DFT results

[r2SCAN+rVV10] slab model of the monoclinic HfO2 (-101) surface (P21/c, free-standing, 8 cation layers), with 3 adsorbed HF per face in a 35 Å² surface unit cell (remark: not checked against measurements): change from the bulk in the spacing between cation layers 1 and 2 (counted from the surface, mean of both faces) = -0.5 %, change from the bulk in the spacing between cation layers 2 and 3 (counted from the surface, mean of both faces) = 0.9 %, change from the bulk in the spacing between cation layers 3 and 4 (counted from the surface, mean of both faces) = -0.2 %, change from the bulk in the spacing between cation layers 4 and 5 (counted from the surface, mean of both faces) = 0.0 %
[r2SCAN+rVV10] freestanding ZrO2 membrane with (101) faces and 8 cation layers, derived from the polar oIII polymorph (Pca2_1), polar axis c, in-plane lattice relaxed, with areas as cut, with 1 × (OH⁻ added on the positive face and H⁺ added on the negative face) per 37 Å² cell (remark: not checked against measurements): change from the bulk in the spacing between cation layers 1 and 2 (counted from the polarization's positive face) = -8.8 %, change from the bulk in the spacing between cation layers 2 and 3 (counted from the polarization's positive face) = 1.0 %, change from the bulk in the spacing between cation layers 3 and 4 (counted from the polarization's positive face) = 0.3 %, change from the bulk in the spacing between cation layers 4 and 5 (counted from the polarization's positive face) = 1.6 %, change from the bulk in the spacing between cation layers 5 and 6 (counted from the polarization's positive face) = -1.1 %, change from the bulk in the spacing between cation layers 6 and 7 (counted from the polarization's positive face) = 6.4 %
[r2SCAN+rVV10] freestanding Hf0.5Zr0.5O2 membrane with (001) faces and 8 cation layers, derived from the polar oIII polymorph (Pca2_1), polarization along c, alternating Hf and Zr planes, 1×2 supercell, 1 O²⁻ moved from the negative to the positive surface per 53 Å² cell (remark: not checked against measurements): change from the bulk in the spacing between cation layers 1 and 2 (counted from the polarization's positive face) = 1.2 %, change from the bulk in the spacing between cation layers 2 and 3 (counted from the polarization's positive face) = -1.3 %, change from the bulk in the spacing between cation layers 3 and 4 (counted from the polarization's positive face) = -1.1 %, change from the bulk in the spacing between cation layers 4 and 5 (counted from the polarization's positive face) = -0.2 %, change from the bulk in the spacing between cation layers 5 and 6 (counted from the polarization's positive face) = -0.2 %, change from the bulk in the spacing between cation layers 6 and 7 (counted from the polarization's positive face) = 0.5 %
[r2SCAN+rVV10] a free-standing (11-20) film of 3 cation layers cut from wurtzite (P63mc) ZnO, bare (remark: this method missed its lab check): change from the bulk in the spacing between cation layers 1 and 2 (counted from the surface, mean of both faces) = -11.4 %
[r2SCAN+rVV10] unsupported (010) thin film of brookite-phase TiO2 with 8 cation layers, 9.2 x 5.4 x 5.1 Å reference cell for hkl, uncovered surfaces (remark: this method missed its lab check): change from the bulk in the spacing between cation layers 1 and 2 (counted from the surface, mean of both faces) = -0.9 %, change from the bulk in the spacing between cation layers 2 and 3 (counted from the surface, mean of both faces) = 0.1 %, change from the bulk in the spacing between cation layers 3 and 4 (counted from the surface, mean of both faces) = 0.0 %, change from the bulk in the spacing between cation layers 4 and 5 (counted from the surface, mean of both faces) = 0.0 %
[r2SCAN+rVV10] a free-standing (001) film of 11 cation layers cut from rutile (P42/mnm) SnO2, bare (remark: this method missed its lab check): change from the bulk in the spacing between cation layers 1 and 2 (counted from the surface, mean of both faces) = -20.2 %, change from the bulk in the spacing between cation layers 2 and 3 (counted from the surface, mean of both faces) = 12.4 %, change from the bulk in the spacing between cation layers 3 and 4 (counted from the surface, mean of both faces) = -6.2 %, change from the bulk in the spacing between cation layers 4 and 5 (counted from the surface, mean of both faces) = 3.3 %, change from the bulk in the spacing between cation layers 5 and 6 (counted from the surface, mean of both faces) = -0.8 %
[r2SCAN+rVV10] β-Ga2O3 film (C2/m phase, (001) orientation, free-standing, 6 cation layers), orientation referred to a 12.2 Å × 3.0 Å × 5.8 Å cell, 2×1 periodic cell, after adsorption of 2 H2O per 37 Å² on each face (remark: not checked against measurements): change from the bulk in the spacing between cation layers 1 and 2 (counted from the surface, mean of both faces) = -0.2 %, change from the bulk in the spacing between cation layers 2 and 3 (counted from the surface, mean of both faces) = 0.0 %, change from the bulk in the spacing between cation layers 3 and 4 (counted from the surface, mean of both faces) = -0.1 %
[r2SCAN+rVV10] free-standing (10-10) film of 3 cation layers cut from hexagonal (P-3m1) La2O3, 3.9 x 3.9 x 6.1 Å reference cell for hkl, uncovered surfaces (remark: this method missed its lab check): change from the bulk in the spacing between cation layers 1 and 2 (counted from the surface, mean of both faces) = -1.0 %
[r2SCAN+rVV10] cubic MgO (110) slab model (rock salt, Fm-3m, 10 cation layers, no substrate), 2×2 cell, with 1 × (O replaced by 2 Cl) on each face per 50 Å² cell (remark: not checked against measurements): change from the bulk in the spacing between cation layers 1 and 2 (counted from the surface, mean of both faces) = 18.3 %, change from the bulk in the spacing between cation layers 2 and 3 (counted from the surface, mean of both faces) = -0.8 %, change from the bulk in the spacing between cation layers 3 and 4 (counted from the surface, mean of both faces) = 1.0 %, change from the bulk in the spacing between cation layers 4 and 5 (counted from the surface, mean of both faces) = -0.3 %, change from the bulk in the spacing between cation layers 5 and 6 (counted from the surface, mean of both faces) = 0.3 %